Task: estimate the PBEsol result for Sc2GeSe (space group R-3m, rhombohedral).
Answer: lattice constant a 3.820 Å, lattice constant c 19.09 Å, density 4.988 g/cm³, mean distance to the nearest neighbour 2.702 Å and mean distance from Ge to its 6 nearest neighbours 2.684 Å